Calculated properties

## RhCoLa2O6 in #14
r2SCAN+U results
shortest Rh–O distance: 1.99 Å
shortest Co–O distance: 2.04 Å
shortest La–O distance: 2.42 Å

## Rh5YAs2 in #71
r2SCAN results
maximum ρλ over the transport axes: 16.9 ×10⁻¹⁶ Ω m²

## Sn4NiMg in #140, recoil-free γ-ray resonance absorption by tin-119
r2SCAN results
isomeric shift of Sn referred to CaSnO3 or SnO2: 2.47 mm/s
electric quadrupole splitting at the tin nucleus: 0.38 mm/s
electric field gradient V_zz at Sn: -4.35 ×10²¹ V/m²
quadrupole asymmetry parameter for tin: 0.59

## Ag4Mg in #12
r2SCAN results
4d-projected local density of states at the Fermi level per eV per silver atom: 0.035